At the GGA-PBE level, GeSc2Se2Te2 (Imm2) shows a longest Se–neighbour distance in the first coordination sphere of 2.898 Å.
At the GGA-PBE level, orthorhombic Ag₈SnSe₆ (+1.5% biaxial strain in the (001) plane) shows a longest Se–neighbour distance in the first coordination sphere of 2.932 Å and an εzz (z normal to the (001) plane) of -2.116 %.
At the GGA-PBE level, Cd₃ZnS₂Se₂ (Pm) (+0.75% uniaxial strain along [010]) shows a longest Se–neighbour distance in the first coordination sphere of 2.674 Å and an average transverse strain of -0.245 %.
At the PBE+D3(BJ) level, Hf₂ZrSe₅Te (Cm) (-1.5% biaxial strain in the (100) plane) shows a longest Se–neighbour distance in the first coordination sphere of 2.712 Å and an εzz (z normal to the (100) plane) of 1.248 %.
At the LDA level, CuGaSeTe (I2₁2₁2₁) (+1% biaxial strain in the (001) plane) shows a longest Se–neighbour distance in the first coordination sphere of 2.456 Å and an εzz (z normal to the (001) plane) of -1.188 %.
At the r2SCAN+D3(BJ) level, ZrSnS₂Se₂ (Cm) (+1.2% biaxial strain in the (100) plane) shows a longest Se–neighbour distance in the first coordination sphere of 2.791 Å and an εzz (z normal to the (100) plane) of -0.953 %.
At the r²SCAN level, MgZn₂Se₃ (Imm2) (+3% uniaxial strain along [001]) shows a longest Se–neighbour distance in the first coordination sphere of 2.578 Å and an average transverse strain of -1.124 %.
At the rev-vdW-DF2 level, Pd2Se3S (P21) (+1.5% biaxial strain in the (001) plane) shows a longest Se–neighbour distance in the first coordination sphere of 2.536 Å and an εzz (z normal to the (001) plane) of -4.004 %.
At the PBE+D3(BJ) level, ZrSSe (C2/m) (+0.75% uniaxial strain along [010]) shows a longest Se–neighbour distance in the first coordination sphere of 2.703 Å and an average transverse strain of -0.132 %.
According to GGA-PBEsol, Na2CdSnSe4 (C2/m) (-1.5% biaxial strain in the (010) plane) has a longest Se–neighbour distance in the first coordination sphere of 3.025 Å and an εzz (z normal to the (010) plane) of 0.932 %.
According to PBE+D3(BJ), Zr₂TiMoSe₈ (P2/m) (-1.5% uniaxial strain along [010]) has a longest Se–neighbour distance in the first coordination sphere of 2.670 Å and an average transverse strain of 0.345 %.
At the GGA-PBEsol level, beta-Ga2Se3 (Cc) (-2.25% biaxial strain in the (001) plane) shows a longest Se–neighbour distance in the first coordination sphere of 2.469 Å and an εzz (z normal to the (001) plane) of 0.733 %.
According to rVV10, SnGeSe₂ (Pmc2₁) (-1.5% uniaxial strain along [100]) has a longest Se–neighbour distance in the first coordination sphere of 2.882 Å and an average transverse strain of 0.641 %.
At the GGA-PBE level, BaNiOSe (Cmcm) shows a longest Se–neighbour distance in the first coordination sphere of 2.351 Å.
According to PBE+D3(BJ), P4SeS5 (Cm) (at 1 GPa) has a longest Se–neighbour distance in the first coordination sphere of 2.462 Å and a (V − V0)/V0 of -3.750 %.
At the rev-vdW-DF2 level, In₄ISe₂S (Cm) (at 1 GPa) shows a longest Se–neighbour distance in the first coordination sphere of 2.692 Å and a (V − V0)/V0 of -4.452 %.
According to GGA-PBE, CdZnSeTe (Pm) (+2% biaxial strain in the (001) plane) has a longest Se–neighbour distance in the first coordination sphere of 2.705 Å and an εzz (z normal to the (001) plane) of -1.696 %.
At the r2SCAN+D3(BJ) level, WMo3S6Se2 (Pm) (-0.5% uniaxial strain along [010]) shows a longest Se–neighbour distance in the first coordination sphere of 2.530 Å and an average transverse strain of 0.095 %.
At the PBE+D3(BJ) level, PdNb₂S₃Se₃ (Cm) (+1.6% uniaxial strain along [010]) shows a longest Se–neighbour distance in the first coordination sphere of 2.730 Å and an average transverse strain of -0.275 %.
At the r2SCAN+D3(BJ) level, Al₂Ga₆Te₃Se₃S₂ (Pm) (at 3 GPa) shows a longest Se–neighbour distance in the first coordination sphere of 2.500 Å and a (V − V0)/V0 of -7.852 %.
At the rev-vdW-DF2 level, PdSeS (Pca2₁) (+0.8% biaxial strain in the (001) plane) shows a longest Se–neighbour distance in the first coordination sphere of 2.486 Å and an εzz (z normal to the (001) plane) of -3.574 %.
According to PBE+D3(BJ), Sn4S7Se (Cm) (+1.5% biaxial strain in the (100) plane) has a longest Se–neighbour distance in the first coordination sphere of 2.714 Å and an εzz (z normal to the (100) plane) of -1.496 %.
At the GGA-PBEsol level, CdSnHg₂Se₄ (Pmmm) (-4.5% biaxial strain in the (001) plane) shows a longest Se–neighbour distance in the first coordination sphere of 2.907 Å and an εzz (z normal to the (001) plane) of 5.317 %.
According to GGA-PBE, Mg₄SeTe₃ (Cm) (+3% biaxial strain in the (001) plane) has a longest Se–neighbour distance in the first coordination sphere of 2.698 Å and an εzz (z normal to the (001) plane) of -3.491 %.